When an O atom (of a hydroxyl; neighbours In at 2.28 Å (which has 6 O), In at 2.30 Å (6 O), In at 2.31 Å (6 O); H at 0.977 Å; 0.98 Å from the defect) at interstitial H (charge +1; as a hydroxyl; nearest metals In at 2.6 Å, Zn at 2.7 Å, In at 2.7 Å, Ga at 2.7 Å and In at 2.8 Å) in amorphous InGaZnO_x (In/Ga/Zn molar ratio 3/1/1) (broadening of 1 eV, energy axis shifted so the ZnO peak matches experiment) is calculated with r2SCAN with a full core hole (remark: such values missed their lab check; a learned potential made the glass), the O K-edge absorption onset at a cross section of 0.25 Mb is 533.44 eV, the centroid energy of the O K-edge absorption spectrum between 528 and 548 eV is 539.07 eV, the position of the 1st of 2 absorption peaks at the O K edge is 535.3 eV and the hν at the 2nd of 2 O K-edge absorption maxima is 538.8 eV.
When the nonpolar Pbcn phase of HfO$_{2}$ with 3.12% of the cations replaced by La, 3.12% by Al and 1.56% of the O atoms removed for charge neutrality (zero external stress, random alloy modelled by one Hf$_{30}$LaAlO$_{63}$ SQS) is calculated with HSE06 on r2SCAN+rVV10 geometries (remark: not checked against measurements), the calculated band-gap energy (counting any defect levels) is 5.0 eV.
We ran transition-state theory on HSE06-D3(BJ)//r2SCAN+rVV10 on the reaction C3H9Si* + H2 → C3H10Si + H* at a full inhibitor layer of (dimethylamino)trimethylsilane (bound by SiMe3(NMe2) + H* → SiC3H9* + C2H7N; 2.7 per nm²) on amorphous Al2O3 with 7.2 OH per nm² (1.11 nm² cell, gas at 10 Pa) (remark: r2SCAN+rVV10 missed its lab check on layers' densities and losses; one patch of a glass that a learned potential made; the slab has a lower form; with estimated vibrations) and found that its base-10 logarithm of the unimolecular rate constant from the adsorbed state in s⁻¹ at 250 °C is -12.7.
When an O vacancy in amorphous In-Zn oxide (In:Zn = 5:1) (mean over sites) is calculated with r2SCAN (remark: a learned potential made the glass; not checked against measurements), the lowest vacancy hopping barrier for a single hop in the +2 charge state is 0.54 eV.
When CH$_{2}$CHCH$_{2}$ on the Al/Ir-terminated (110) surface of IrAl is calculated with r2SCAN+rVV10//rev-vdW-DF2 (remark: the same calculation in rev-vdW-DF2 missed its lab check), the formation energy w.r.t. CH$_{4}$(g) + H$_{2}$(g) is 2.10 eV.
When WF$_{6}$ on suspended monolayer hexagonal BN (molecularly adsorbed at 0.74 per nm²) is calculated with HSE06-D3//r2SCAN+rVV10 (remark: not checked against measurements), the E$_{ad}$ (negative values indicate attraction to the surface) is -0.30 eV.
When an In vacancy defect in ZB indium(III) phosphide (charge 0, spin 1/2, about Cs symmetry, nucleus: In with 3 P at 2.59 to 2.60 Å, with the most spin) is calculated with DD-PBE0 on HSE06 geometries (remark: a lower, rearranged state exists; the state is in doubt), the atomic spin population (Voronoi partitioning) is 0.338 electrons.
We ran r2SCAN+rVV10//rev-vdW-DF2 on CH adsorbed on the Ru(0001) surface precovered with 3.9 × 10^14 CN/cm² (A = 1.02 nm²) (remark: the same calculation in rev-vdW-DF2 missed its lab check on clean surfaces) and found that its formation energy w.r.t. CH$_{4}$(g) + H$_{2}$(g) is 0.74 eV and its E$_{ads}$ − E$_{ads}$(clean surface), positive if weaker is 0.30 eV.
We ran B2GP-PLYP-D3(BJ)//ωB97X-D3(BJ) on the gas-phase dissociative ionization e⁻ + SiH2Br2 → SiHBr2 + H⁺ + 2 e⁻ (remark: not checked against measurements) and found that its thermochemical threshold at 0 K is 17.28 eV.
When an O atom (in O2; bonded to O) of reacted O3 (split into O2 (on Si) and H2NO (with NH2 from the slab, with no bond to the surface)) on Si$_{3}$N$_{4}$(0001) (β phase, NH$_{2}$: 6.0 nm⁻², NH: 6.0 nm⁻²) (surface coverage 0.67 nm⁻²) is calculated with r2SCAN ΔSCF on r2SCAN+rVV10 geometries (remark: not checked against measurements; other products may be lower; less sure, as electrons probably drifted into a level that the hole pulls down), the core-level O 1s binding-energy shift (relative to O bonded to 2 O in gaseous O3) is -11.42 eV and the final-state (screening) part of the O 1s shift (relative to O bonded to 2 O in gaseous O3) is -3.55 eV.
When the fcc Cu(111) / Pnma Rh2Si(010) junction (listed from the bottom up, matched at 14:2 surface cells, strained by up to 2.7%, close-packed rows parallel) is calculated with r2SCAN (remark: an idealized interface), the net Bader charge per unit area of the lower Cu is 0.7 e/nm² and the net areal Bader charge of the upper Rh$_{2}$Si layer is -0.7 e/nm².
We ran DD-RSH-CAM on Sb on S's site in zinc-blende CdS in F-43m (remark: this method missed its lab check on levels) and found that its 0–0 transition energy for electron capture starting from charge state 0 is 1.02 eV, its E$_{rel}$ (e⁻ capture at q = 0) is 0.49 eV, its mean phonon energy of the q → q − 1 electron-capture transition with q = 0 is 23 meV, its Huang–Rhys factor (lower bound) for electron capture in the 0 charge state is 21.9, its classical nonradiative multiphonon (NMP) barrier for electron capture in charge state 0 is 0.14 eV and its peak photon energy emitted if electron capture by the 0 charge state is radiative is 0.53 eV.
We ran RPBE at r2SCAN's lattice on the vacancy-B pair (Vac$_\text{C}$–B$_\text{Si}$) in 4H-carborundum (4H polytype, charge -1, C1 symmetry, local vibrational mode: the 2nd highest of 2, mostly of atoms other than the defect's B, in a phonon gap) (remark: its lab check passed, but had no case like this) and found that its mode frequency (harmonic) is 695 cm⁻¹.
When the gas-phase dissociative electron attachment e⁻ + GeH2(OMe)2 → GeH2(OMe)⁻ + OCH3 is calculated with B2GP-PLYP-D3(BJ)//ωB97X-D3(BJ) (remark: not checked against measurements), the thermochemical threshold at 0 K is 2.19 eV.
We ran HSE06 on r2SCAN geometries on an In atom (with a share of the trapped electrons; neighbours O at 2.10, 2.23, 2.36 and 2.37 Å; nearest metal Zn at 2.81 Å; 5.36 Å from the defect) at interstitial H (charge -1; as a hydroxyl; nearest metals Ga at 2.5 Å, Ga at 2.6 Å, Zn at 2.7 Å, Zn at 2.7 Å and Zn at 3.0 Å) in amorphous InGaZnO_x (In/Ga/Zn molar ratio 2/1/2) (remark: such values missed their lab check, which had only other elements; a learned potential made the glass; it may ionize in a larger cell; metals trap two of the electrons, and in HSE06 such forms are almost never as stable as charge +1; includes a lasting rearrangement of the glass) and found that its ¹¹⁵In quadrupolar coupling constant C_Q is -341 MHz and its asymmetry parameter of the nuclear quadrupole interaction is 0.59.
We ran rev-vdW-DF2//r2SCAN+rVV10 on the etch step (*Si)3SiH + H2O2(g) → (*Si)2SiH(OH) + *Si(OH) (H2O2 breaking the Si-Si back bond) on Si(111) with one H bonded to every outermost Si atom (cell area 1.15 nm²) (remark: not checked against measurements) and found that its adsorption energy before reaction (negative if bound) is -0.17 eV and its reaction energy referenced to the separated reactants is -3.22 eV.